Calculated properties

With r²SCAN, under hydrostatic pressure, we obtain for PtSe2 (space group Fd-3m) a bulk modulus under hydrostatic pressure of 49 GPa.

Calculations on BeGeN2 (space group P-4m2) with r²SCAN+rVV10, under hydrostatic pressure yield a bulk modulus under hydrostatic pressure of 217 GPa.